Calculated properties

formula & space group & system & method & remark & result \\
\hline
non-crystalline SiO$_{2}$ with 4.1 surface OH groups per square nanometer & - & reaction O-H* + Ru(PhEt)(Et-chd) → O-Ru(PhEt)(Et-chd·H)* (Ru(PhEt)(Et-chd) = (1-ethyl-1,4-cyclohexadiene)(ethylbenzene)ruthenium), 1.45 nm² cell & HSE06-D3(BJ)//r2SCAN+rVV10 & not checked against measurements; one patch of a glass that a learned potential made; the slab has a lower form & reaction energy (from the separated reactants to the adsorbed products) -1.41 eV \\
an isolated pair of neutral W and Pb atoms & - & lowest electronic state found, head-on collision, by centre-of-mass energy & scalar-relativistic r2SCAN & not checked against measurements & distance of closest approach (at 300 eV) 1.034 Å; distance of closest approach (at 1000 eV) 0.786 Å; distance of closest approach (at 3000 eV) 0.592 Å \\
hydroxylated m-ZrO$_{2}$($\bar{1}$11) with 2.3 terminal OH, 2.3 bridging OH and 2.3 adsorbed H$_{2}$O per nm² & - & band of the Zr-O stretch of OH bonded to Zr (3 modes per cell), 1.3 nm² cell & rev-vdW-DF2 & - & mean length of the stretching bonds 2.124 Å \\
one hafnium atom incorporated on the nickel sublattice of NiSi at 0.3 Å below the Ni/Si-terminated (111) face & - & axes b < a < c, Hf relaxes off the site & RPBE on rescaled rev-vdW-DF2 geometries & the same calculation in rev-vdW-DF2 missed its lab check on pure metals & substitution energy (Hf taken from solid Hf, Ni returned to ferromagnetic solid Ni) 0.30 eV \\
a single Rh adatom at a B step (with a triangular microfacet), with Mn in every second site of its edge, of Rh(111) & - & - & transition-state theory on PBEsol & the same calculation in r2SCAN+rVV10 missed its lab check on barriers; the adatom is metastable, as it's lower once it enters or rearranges the surface; the added element's arrangement is assumed & rate per path of hopping on the terrace (25 °C) 1.2e+09 s⁻¹; rate per path of hopping on the terrace (100 °C) 5.4e+09 s⁻¹; rate per path of hopping on the terrace (250 °C) 3e+10 s⁻¹; rate per path of hopping on the terrace (400 °C) 7.9e+10 s⁻¹ \\
clean bixbyite In$_{2}$O$_{3}$(111) & - & ligand transfer O* + Htfac → O-H* + tfac* (tfac = trifluoroacetylacetonate), which hands tfac to a top In atom (originally bonded to 5 O), 1.78 nm² cell & r2SCAN+rVV10 & - & length of the new O-In bond in the product 2.33 Å; length of the new H-O bond in the product 0.99 Å \\
t-HfO$_{2}$ (110) slab in vacuum (P42/nmc, 6 cation layers) & - & indexed on a 3.6 × 3.6 × 5.2 Å cell, with 1 × (3 O replaced by 2 N) on each face per 26 Å² cell & r2SCAN on r2SCAN+rVV10 geometries & not checked against measurements; it may have no barrier to the lower form; the bare film was held to its symmetry; only metastable & energy change from the bare film (per 3 O replaced by 2 N, taking up NH3 and giving off H2O, negative if favorable) 4.809 eV \\
amorphous Si2N2O with 1.7 NH2, 3.4 OH and 3.4 NH per nm² & - & O atom (in C5HF6O2, which has no bond to the surface; bonded to C; accepting an H bond from O; one of 2 alike) of reacted hexafluoroacetylacetone (enol) (split into C5HF6O2 (with no bond to the surface) and H (on N)), coverage 0.85 per nm² & HSE06 ΔSCF on r2SCAN+rVV10 geometries & not checked against measurements; one small patch, and a learned potential made the glass; the surface is metastable, as it has a lower form; other products may be lower & core-level O 1s binding-energy shift (relative to O bonded to C in gaseous Hhfac) -3.03 eV \\
adsorbed CH$_{3}$OH on Al/Rh-terminated RhAl(110) & - & - & r2SCAN+rVV10//rev-vdW-DF2 & the same calculation in rev-vdW-DF2 missed its lab check & adsorption energy (negative if bound) -0.78 eV; formation energy (against CH4(g), H2O(g) and H2(g)) 0.50 eV \\
bond scission step SiClN(C(CH$_{3}$)(NCH$_{3}$))(CH$_{3}$)* → SiN(C(CH$_{3}$)(NCH$_{3}$))(CH$_{3}$)* + Cl* on the Si termination of CoSi$_{2}$(111) & - & - & optB88-vdW//rev-vdW-DF2 & not checked against measurements & reaction energy (each species adsorbed separately) 0.16 eV \\
MgO & Fm-3m & N on O's site next to interstitial H, in its lowest form at each charge & r2SCAN & the pair may not be bound; not checked against measurements & lowest principal value of the elastic dipole (positive if it expands the crystal) (charge -2, Fermi level at the valence band top) 16.2 eV; middle principal value of the elastic dipole (positive if it expands the crystal) (charge -2, Fermi level at the valence band top) 18.4 eV; highest principal value of the elastic dipole (positive if it expands the crystal) (charge -2, Fermi level at the valence band top) 19.5 eV \\
alpha-aluminium oxide & - & copper interstitial defect (Cu$_{i}$), charge +3, spin 1, about S6 symmetry, nucleus: O with 4 Al at 1.84 to 2.01 Å, 4.6 Å from the atom with the most spin, mean of 6 alike & r2SCAN on HSE06 geometries & - & quadrupole coupling eQVzz/h of ¹⁷O 2.27 MHz; net spin on the atom (in its Voronoi cell) 0.009 electrons \\
gaseous trimethylantimony (SbMe3) & - & C atom (bonded to 3 H and Sb; one of 3 alike), isolated molecule & HSE06 ΔSCF on r2SCAN+rVV10 geometries & its lab check passed, but lacked some of these elements & core-level C 1s binding energy (from the vacuum level, calibrated to one measured line) 289.79 eV; core-level C 1s binding-energy shift (relative to C bonded to 4 H in gaseous CH4) -1.05 eV \\
InGaZnO$_{4}$ (amorphous) & - & Zn atom (bonded to 4 O; 3.97 Å from the defect) at an O vacancy holding one H (charge +1; as H on metal; the missing O was bonded to 1 In, 1 Ga and 2 Zn; nearest metals Ga at 2.0 Å, Zn at 2.2 Å, Zn at 2.4 Å, In at 3.0 Å and Ga at 3.1 Å) & LAK on r2SCAN geometries & such values missed their lab check; a learned potential made the glass; the sign means little, as η is near 1 & quadrupole coupling C_Q of ⁶⁷Zn 18.7 MHz \\
Al$_{3}$Y & P6$_{3}$/mmc, no. 194 & yttrium self-interstitial (Y$_{i}$), Y-Al dumbbell on Al's site, oriented about ⟨1-10⟩ & RPBE + dilute-defect thermodynamics with r2SCAN vibrations & not checked against measurements & log10 of the equilibrium concentration per lattice site at 400 °C (stoichiometric crystal) -30.5; log10 of the equilibrium concentration per lattice site at 400 °C (0.2 at.% excess Al) -36.2; log10 of the equilibrium concentration per lattice site at 400 °C (0.2 at.% excess Y) -19.9 \\
ZnMe2 adsorbed on Ru(0001), with a quarter layer of O in hcp hollows (2×2) & - & coverage 0.99 per nm², intact & r2SCAN+rVV10 & not checked against measurements; at best metastable, as a reacted form is lower in r2SCAN+rVV10 & adsorption energy (negative if bound) -1.00 eV \\
single Y atom on freestanding 1H-MoS$_{2}$ monolayer with an S divacancy formed by removing the top and bottom S atoms of one column & - & - & RPBE on r2SCAN+rVV10 geometries & not checked against measurements & barrier to pass through the sheet from where it lands 5.24 eV \\
Si(111), with one H on each top Si atom & - & F atom (bonded to Si of the surface; accepting an H bond from F) of reacted XeF2 (split into Xe (with no bond to the surface), F (on Si) and HF (with H from the slab, with no bond to the surface)), coverage 0.87 per nm² & HSE06 ΔSCF on r2SCAN+rVV10 geometries & not checked against measurements; other products may be lower & core-level F 1s binding-energy shift (relative to F bonded to Xe in gaseous XeF2) -0.61 eV \\
aqueous [Sr(NH2OH)(H2O)7]²⁺ & - & dodecahedral, singlet, ligand bound by 1 amine N, protonated at O on N; ligand, in any protonation state: hydroxylamine & ωB97M-V/SMD//B3LYP-D4 with no outer waters & - & HOMO energy -10.514 eV; LUMO energy (may be a diffuse state) 0.260 eV; continuum solvation energy -819.5 kJ/mol; dipole moment (about the center of mass) 8.63 D \\
asymmetric 50.1° grain boundary (2 -3 0)/(-2 8 -7) (Σ39) in CsCl-type IrAl & - & - & r2SCAN & - & radius of the largest interstitial hole, to the nearest nucleus 2.14 Å \\
hcp cobalt metal & - & diffusion of cobalt-site niobium via cobalt vacancies, path: the lowest for long-range travel & RPBE & - & migration barrier 1.03 eV \\
*CH$_{3}$CHCHC → *CH$_{2}$CHCHC + *H on Mo$_{3}$Si(110) (Si-terminated) & - & - & RPBE//rev-vdW-DF2 & not checked against measurements & reaction energy (each species adsorbed separately) 0.66 eV \\
gaseous NiCl2(OMe2)⁺ & - & doublet, cation of: dichloro(dimethyl ether)nickel & ωB97X-D3(BJ) & a ground state's spin is unsure & zero-point energy 2.309 eV \\
antipolar orthorhombic (Pbca) ZrO$_{2}$ with Mo on 12.5% of the cation sites and charge-compensating vacancies on 6.25% of the cation sites & - & stress-free, one quasi-random Zr26Mo4O64 cell & HSE06 on r2SCAN+rVV10 geometries & not checked against measurements & highest filled level relative to the polar Pca21 phase's (aligned at the anions) -0.01 eV; lowest empty level relative to the polar Pca21 phase's (aligned at the anions) -0.61 eV \\